{"formula": "hexagonal manganese hexafluorosilicate", "sg": "P6_3/m, hexagonal", "xc": "r²SCAN+U", "volume [Å³/atom]": 11.8}
{"formula": "monoclinic rubidium dititanate", "sg": "C2/m, monoclinic", "xc": "DFT-PBE", "volume [Å³/atom]": 17.1}